Relaxed structures from a DFT study of an O vacancy near the interface of orthorhombic Hf0.5Zr0.5O2(100) on amorphous Al2O3

They can include metastable forms and reference structures, such as a clean host or a free molecule. Learned potentials proposed many of the starting structures, and made any amorphous part.

A periodic cell (Al108Hf50O361Zr50), relaxed in HSE06:
569
Lattice="11.3553 11.343 0 -11.2586 11.343 0 0 0 24.4208" pbc="T T T"
O 7.16 15.306 0.045
O -7.693 8.175 0.118
O 3.614 8.174 0.12
O -3.775 8.675 0.106
O 7.538 8.668 0.102
O -6.827 10.78 0.095
O 4.48 10.779 0.094
O -5.054 12.941 0.1
O 6.251 12.942 0.093
O -4.149 15.308 0.058
O 1.376 3.392 0.169
O -2.68 6.104 0.17
O 1.43 14.735 0.167
O -6.559 15.835 0.234
O 4.75 15.838 0.233
O -2.629 17.444 0.171
O -1.234 10.071 0.393
O 10.075 10.068 0.391
O -0.172 6.457 0.518
O -9.5 10.989 0.52
O 1.806 10.99 0.519
O -2.287 13.526 0.486
O 9.037 13.529 0.502
O -0.123 17.799 0.516
Zr -4.897 11.111 0.945
Zr 6.41 11.113 0.943
Zr -2.439 4.246 1.147
Zr 4.145 6.383 1.056
Zr -9.348 12.982 1.132
Zr 1.96 12.982 1.132
Zr -2.39 15.59 1.149
Zr 4.193 17.728 1.055
Zr -0.205 8.311 1.23
Zr -0.155 19.653 1.229
Hf 1.075 5.065 1.419
Hf 1.125 16.407 1.417
Hf -3.752 7.212 1.504
Hf -8.061 9.733 1.462
Hf 3.246 9.733 1.462
Hf -5.721 14.386 1.467
Hf 5.587 14.387 1.464
Hf -3.702 18.554 1.504
Hf -1.391 11.96 1.551
Hf 9.919 11.958 1.551
O -7.483 13.173 1.804
O 3.826 13.174 1.803
O -3.154 10.963 1.962
O 8.154 10.961 1.96
O -0.66 4.056 2.082
O 1.535 8.614 2.076
O -0.61 15.394 2.077
O 1.585 19.955 2.074
O -5.38 6.188 2.237
O 5.927 6.189 2.238
O -1.857 7.927 2.42
O -1.808 19.268 2.419
O 0.417 1.146 2.489
O 2.796 5.649 2.523
O -6.221 10.22 2.464
O 5.086 10.221 2.463
O 0.464 12.49 2.487
O 2.845 16.992 2.521
O -3.952 14.76 2.564
O 7.355 14.761 2.559
O -7.451 8.008 2.737
O 3.855 8.008 2.738
O -5.207 12.567 2.711
O 6.101 12.567 2.706
O 1.625 3.407 2.789
O -2.94 5.672 2.797
O 1.674 14.75 2.788
O -2.891 17.014 2.797
O -0.755 10.299 2.877
O -0.705 21.638 2.876
O 0.383 6.422 3.095
O -4.206 8.553 3.099
O 7.101 8.553 3.098
O -8.657 10.953 3.117
O 2.65 10.956 3.115
O 0.431 17.763 3.094
O -1.861 13.126 3.207
O 9.448 13.122 3.211
O -6.377 15.302 3.215
O 4.931 15.301 3.213
Zr -2.513 9.657 3.707
Zr 8.794 9.657 3.705
Zr -6.911 11.979 3.726
Zr 4.396 11.981 3.724
Zr -0.158 2.894 3.778
Zr 2.113 7.433 3.788
Zr -0.109 14.237 3.777
Zr 2.162 18.776 3.787
Zr -4.714 5.133 3.861
Zr -4.666 16.475 3.862
Hf 3.075 4.089 4.115
Hf -1.42 6.371 4.075
Hf -5.976 8.653 4.087
Hf 5.331 8.653 4.087
Hf -10.501 10.899 4.102
Hf 0.806 10.899 4.101
Hf -3.696 13.189 4.077
Hf 7.611 13.189 4.075
Hf 3.124 15.432 4.114
Hf -1.371 17.715 4.075
O -3.565 11.123 4.635
O 7.74 11.123 4.631
O -8.059 13.372 4.634
O 3.246 13.372 4.631
O -1.281 4.345 4.67
O -5.845 6.623 4.707
O 5.462 6.622 4.708
O 0.963 8.867 4.657
O -1.234 15.688 4.668
O 1.012 20.21 4.655
O 0.162 1.288 5.126
O 2.423 5.832 5.124
O -2.079 8.107 5.088
O -6.604 10.394 5.117
O 4.702 10.395 5.115
O 0.209 12.63 5.122
O 2.472 17.175 5.123
O -2.031 19.45 5.086
O -4.311 14.882 5.182
O 6.996 14.882 5.18
O 1.327 3.551 5.412
O -3.199 5.834 5.381
O -7.738 8.127 5.385
O 3.569 8.127 5.387
O -5.438 12.641 5.381
O 5.868 12.643 5.376
O 1.375 14.894 5.411
O -3.151 17.176 5.38
O -0.864 21.715 5.449
O -0.913 10.372 5.452
O -0.165 6.582 5.808
O -4.665 8.867 5.798
O 6.641 8.868 5.797
O -9.199 11.099 5.831
O 2.107 11.099 5.83
O -2.401 13.381 5.824
O 8.905 13.381 5.823
O -6.899 15.65 5.84
O 4.408 15.651 5.837
O -0.116 17.924 5.807
Zr -2.55 4.087 6.411
Zr 4.237 6.368 6.409
Zr -0.289 8.634 6.407
Zr -4.787 10.902 6.393
Zr 6.519 10.904 6.389
Zr -9.296 13.132 6.406
Zr 2.007 13.132 6.405
Zr -2.502 15.43 6.411
Zr 4.286 17.712 6.408
Zr -0.239 19.977 6.405
Hf 0.971 5.149 6.724
Hf -3.534 7.426 6.713
Hf -8.039 9.701 6.745
Hf 3.266 9.702 6.744
Hf -1.273 11.962 6.728
Hf 10.036 11.964 6.724
Hf -5.756 14.221 6.746
Hf 5.55 14.223 6.743
Hf 1.02 16.492 6.724
Hf -3.486 18.77 6.711
O -0.718 3.998 7.308
O -5.22 6.276 7.257
O 6.087 6.278 7.26
O 1.54 8.605 7.31
O -2.987 10.836 7.324
O 8.321 10.838 7.316
O -7.47 13.075 7.313
O 3.836 13.074 7.306
O -0.671 15.342 7.308
O 1.591 19.946 7.305
O 0.466 1.119 7.732
O 2.74 5.674 7.707
O 0.51 12.463 7.727
O 2.788 17.019 7.707
O -1.772 7.959 7.765
O -6.247 10.212 7.796
O 5.058 10.213 7.794
O -3.988 14.764 7.754
O 7.318 14.763 7.752
O -1.724 19.303 7.76
O -2.848 5.678 7.987
O -7.4 7.964 8.007
O 3.904 7.964 8.009
O -0.657 10.209 8.045
O -5.108 12.503 8.047
O 6.196 12.504 8.04
O -2.8 17.023 7.987
O -0.606 21.554 8.04
O 1.62 3.396 8.056
O 1.667 14.741 8.058
O 0.395 6.306 8.449
O 0.443 17.649 8.449
O -4.124 8.525 8.452
O 7.183 8.529 8.45
O -8.603 10.822 8.501
O 2.702 10.824 8.499
O -1.843 13.125 8.483
O 9.467 13.124 8.48
O -6.342 15.337 8.489
O 4.962 15.336 8.486
Zr -0.187 2.867 9.048
Zr -4.667 5.164 9.01
Zr 2.132 7.389 9.013
Zr 4.446 11.933 9.047
Zr -0.138 14.211 9.048
Zr -4.614 16.504 9.009
Zr 2.184 18.731 9.01
Zr -2.449 9.711 9.091
Zr 8.859 9.719 9.082
Zr -6.855 11.924 9.054
Hf -10.469 10.819 9.3
Hf 0.837 10.812 9.303
Hf 3.116 4 9.363
Hf -1.41 6.394 9.354
Hf -5.905 8.574 9.411
Hf 5.402 8.583 9.402
Hf -3.637 13.193 9.424
Hf 7.668 13.198 9.415
Hf 3.163 15.352 9.368
Hf -1.36 17.737 9.352
O -5.915 6.537 9.831
O 5.395 6.541 9.832
O 0.961 8.815 9.937
O 1.005 20.16 9.926
O -1.206 4.375 10.001
O -3.568 11.174 9.989
O 7.736 11.178 9.978
O -8.035 13.313 9.957
O 3.267 13.321 9.95
O -1.167 15.715 10.002
O 2.477 5.732 10.239
O 2.514 17.081 10.24
O 0.214 1.197 10.305
O 0.265 12.539 10.291
O -4.202 14.939 10.335
O 7.099 14.941 10.331
O -1.986 8.118 10.426
O -1.939 19.467 10.412
O -3.221 5.89 10.545
O -6.54 10.334 10.514
O 4.765 10.342 10.505
O -3.173 17.233 10.544
O -0.978 10.431 10.645
O 10.325 10.442 10.636
O 1.332 3.477 10.713
O -7.764 8.064 10.666
O 3.552 8.068 10.668
O -5.501 12.695 10.729
O 5.806 12.697 10.721
O 1.369 14.829 10.722
O -4.5 8.897 11.007
O 6.801 8.906 11.007
O -0.159 6.619 11.166
O -9.175 10.929 11.199
O 2.136 10.94 11.192
O -2.354 13.364 11.172
O 8.957 13.375 11.159
O -6.872 15.586 11.229
O 4.423 15.584 11.231
O -0.123 17.965 11.176
Zr -9.373 12.901 11.536
Zr 1.923 12.914 11.529
Zr 4.134 6.28 11.625
Zr 4.161 17.624 11.641
Zr -0.182 20.111 11.65
Zr -2.681 4.163 11.655
Zr -0.239 8.748 11.668
Zr -4.77 10.852 11.71
Zr 6.536 10.872 11.704
Zr -2.625 15.504 11.653
Hf 0.814 5.056 11.863
Hf 0.852 16.405 11.889
Hf -3.411 7.413 11.976
Hf -3.36 18.767 11.956
Hf -7.903 9.538 12.121
Hf 3.412 9.567 12.098
Hf -1.253 11.945 12.189
Hf 10.072 11.977 12.18
Hf -5.94 14.068 12.235
Hf 5.367 14.072 12.23
O 5.932 6.84 12.335
O -5.4 6.855 12.337
O -0.85 4.163 12.65
O 2.335 5.981 12.724
O -2.85 10.653 12.731
O 8.456 10.704 12.714
O -0.8 15.472 12.656
O 2.405 17.278 12.732
O 1.537 8.545 12.788
O 3.457 13.32 12.771
O -7.864 13.372 12.78
O 1.56 19.889 12.793
O 0.394 1.69 12.931
O 0.434 12.985 12.928
O -4.164 14.727 12.963
O 7.142 14.722 12.953
O -3.011 5.695 13.096
O -0.177 10.348 13.118
O -2.93 17.057 13.097
O -1.564 19.443 13.126
O -0.123 21.719 13.112
O -1.588 8.045 13.16
O -6.087 9.784 13.186
O 5.219 9.821 13.181
O -5.152 12.246 13.218
O 6.158 12.262 13.216
O -7.49 7.712 13.433
O 3.878 7.724 13.411
O -3.905 8.234 13.84
O 7.411 8.275 13.82
O -1.882 2.01 13.897
O 1.327 3.97 13.933
Al -5.677 7.811 13.891
Al 5.669 7.809 13.888
O -8.425 10.445 13.904
O 2.879 10.429 13.904
O -1.829 13.319 13.904
Al -0.291 14.328 13.944
O 1.414 15.219 13.916
Al -0.347 3.025 13.953
Al 2.248 7.222 14.026
Al -2.596 9.457 14.11
Al 8.691 9.526 14.079
O 4.452 15.143 14.145
O -6.879 15.196 14.141
Al 2.16 18.511 14.051
Al 2.848 2.973 14.198
Al 1.205 9.909 14.195
Al 2.932 14.244 14.199
Al 1.258 21.266 14.199
Al -3.341 14.068 14.358
Al 7.955 14.088 14.363
O 0.36 17.724 14.469
Al -3.636 5.774 14.748
Al -3.567 17.084 14.743
Al -1.077 18.71 14.739
O -5.393 6.092 14.789
O 5.942 6.098 14.793
Al -1.02 7.268 14.822
Al -4.841 11.65 14.843
Al 6.452 11.675 14.844
Al -7.089 9.948 15.018
Al 4.232 9.951 15.001
Al 4.463 5.222 15.202
Al 4.516 16.522 15.203
O 2.748 5.907 15.33
O 1.572 8.388 15.268
O -3.513 10.527 15.272
O 7.787 10.558 15.268
O 1.636 19.775 15.291
O -3.249 4.16 15.416
Al 0.84 5.117 15.401
O -1.257 9.03 15.424
O -3.162 15.483 15.408
Al 1.01 16.315 15.403
O 2.8 17.165 15.356
O -1.219 20.408 15.401
O -6.031 8.531 15.495
O 5.294 8.533 15.483
O -4.243 13.137 15.489
O 7.048 13.157 15.498
O -8.949 13.451 15.52
O -0.541 3.902 15.591
O -10.527 10.978 15.642
O 0.783 10.955 15.646
O 2.387 13.431 15.554
O -0.455 15.218 15.586
O -2.336 17.952 15.731
O -2.424 6.622 15.76
O -6.231 11.316 15.81
O 5.07 11.318 15.814
O -8.067 9.938 16.533
O 3.244 9.908 16.512
Al 1.704 12.232 16.512
Al -9.601 12.258 16.502
Al -0.296 9.956 16.597
Al -0.239 21.314 16.592
Al -1.975 4.015 16.656
Al -1.891 15.335 16.654
O 4.423 4.922 16.948
Al 2.203 8.623 16.943
Al -5.193 8.155 17.007
Al 6.127 8.152 16.997
Al -3.093 10.302 16.971
Al 8.215 10.31 16.964
O 4.483 16.237 16.955
Al 2.258 19.986 16.954
O 1.161 5.248 17.228
Al -3.932 13.333 17.185
Al 7.367 13.336 17.195
O 1.207 16.578 17.224
O -2.239 2.343 17.267
O 7.86 8.634 17.332
O -2.18 13.675 17.273
O -4.681 6.47 17.442
O -3.462 8.637 17.356
O 9.818 10.915 17.445
O -4.612 17.808 17.429
Al 2.904 5.667 17.504
O -1.489 10.905 17.452
Al -6.966 11.007 17.495
Al 4.335 10.982 17.494
Al 2.961 17.006 17.483
O 0.473 1.393 17.749
Al -2.766 6.886 17.677
Al -2.703 18.224 17.676
O 3.078 7.384 17.792
O 0.715 9.152 17.809
O -3.949 11.644 17.763
O 7.358 11.643 17.767
O -8.469 11.991 17.846
O 0.52 12.726 17.751
O 3.129 18.725 17.778
O 0.761 20.511 17.814
O -5.972 9.424 17.936
O 5.339 9.409 17.931
O 2.826 11.946 17.856
O -4.823 14.581 17.854
O 6.484 14.571 17.901
Al -5.333 16.21 17.904
Al 5.977 16.208 17.914
O -2.351 5.084 18.002
O -2.271 16.424 17.986
Al -1.194 1.224 18.176
Al -1.146 12.551 18.193
O -0.992 7.146 18.28
O -0.935 18.495 18.265
Al 0.201 5.85 18.607
Al 0.254 17.193 18.599
O 5.101 11.636 18.999
O -6.203 11.655 19
Al -9.62 12.421 19.172
Al 1.685 12.415 19.177
O 3.093 5.338 19.314
Al 0.036 8.332 19.315
O 3.14 16.684 19.303
Al 0.087 19.68 19.312
O 1.202 6.991 19.503
Al -4.379 11.449 19.473
Al 6.93 11.442 19.477
O 1.252 18.339 19.493
Al -6.324 9.216 19.618
Al 4.987 9.209 19.617
O -3.341 6.811 19.734
O -5.405 16.28 19.671
O 5.894 16.287 19.68
O -3.283 18.147 19.724
O -1.145 2.084 19.764
O 1.654 2.831 19.757
O -0.476 4.713 19.769
Al 3.043 7.242 19.777
O -8.1 9.198 19.843
O -1.087 13.436 19.768
O 1.707 14.173 19.75
O -0.418 16.063 19.771
Al 3.092 18.585 19.766
O -6.332 7.479 19.877
O 4.981 7.471 19.877
O 3.213 9.194 19.851
Al -2.285 5.134 19.959
O -10.787 11.183 19.986
O 0.518 11.18 19.987
Al -2.227 16.477 19.958
O -1.48 8.902 20.148
O -2.523 11.501 20.064
O 8.773 11.492 20.081
O -1.431 20.243 20.143
Al 3.08 15.219 20.247
O -3.201 3.69 20.323
Al 3.027 3.874 20.257
Al -5.013 6.463 20.35
Al 6.301 6.456 20.347
O -6.827 14.181 20.345
O 4.477 14.174 20.329
O -3.15 15.039 20.316
Al 0.052 3.177 20.407
O -4.92 10.022 20.365
O 6.39 10.012 20.364
Al -6.824 12.424 20.447
Al 4.485 12.418 20.443
O -4.474 12.981 20.36
O 6.825 12.974 20.366
Al 0.11 14.526 20.407
O -8.502 11.88 20.503
O 2.804 11.878 20.51
Al -4.999 14.727 20.489
Al 6.304 14.723 20.469
Al -2.683 13.308 20.641
Al 8.618 13.3 20.646
Al -1.076 10.593 20.671
Al 10.231 10.593 20.669
Al -9.262 10.238 20.751
Al 2.048 10.235 20.755
O 0.82 8.935 20.98
O 0.867 20.279 20.978
Al -2.41 7.696 21.148
Al -2.357 19.038 21.147
O -1.992 5.991 21.567
O -1.942 17.333 21.566
O 3.029 7.167 21.816
O 3.076 18.513 21.813
O 2.484 4.289 21.945
O 2.539 15.633 21.938
O -3.572 8.716 22.04
O 7.737 8.71 22.038
O -6.27 11.645 21.972
O 5.039 11.639 21.97
O 0.184 2.746 22.119
O -4.896 6.263 22.087
Al -5 10.299 22.116
Al 6.309 10.293 22.115
O 0.243 14.092 22.119
O -4.844 17.598 22.084
O -5.035 14.869 22.297
O 6.254 14.875 22.284
Al 0.26 8.114 22.416
O -8.531 10.094 22.421
O 2.778 10.091 22.424
O -1.021 10.559 22.423
O 10.286 10.556 22.422
O -2.537 13.408 22.408
O 8.759 13.407 22.416
Al 0.312 19.455 22.415
O 0.459 6.356 22.453
O 0.509 17.696 22.45
O -6.018 8.893 22.567
O 5.291 8.887 22.568
Al 2.116 5.899 22.655
Al 2.168 17.242 22.651
Al 3.588 8.548 22.811
Al -7.721 8.551 22.809
Al 1.759 2.971 22.917
O -1.451 7.982 22.904
Al 1.818 14.317 22.916
O -1.399 19.323 22.901
Al -4.719 7.785 23.118
Al 6.591 7.779 23.116
Al -7.631 11.482 23.11
Al 3.678 11.48 23.109
Al -1.254 5.998 23.295
Al -1.203 17.34 23.295
Al -1.143 2.464 23.43
Al -2.47 9.577 23.413
Al 8.839 9.574 23.412
O -3.895 10.864 23.403
O 7.412 10.858 23.404
O -8.549 12.94 23.39
O 2.763 12.94 23.39
Al -3.972 13.844 23.404
Al -1.087 13.809 23.423
Al 7.308 13.851 23.38
Al -5.206 16.329 23.417
Al 6.098 16.333 23.413
O -1.275 4.223 23.782
O 0.803 8.935 23.841
Al 0.233 10.674 23.829
O -1.226 15.564 23.782
O 0.854 20.277 23.839
Al 0.283 22.015 23.826
O -0.177 1.088 24.234
O -0.13 12.435 24.236
O -5.386 6.688 24.342
O 5.921 6.683 24.34
O 2.423 5.827 24.38
O 2.473 17.169 24.377
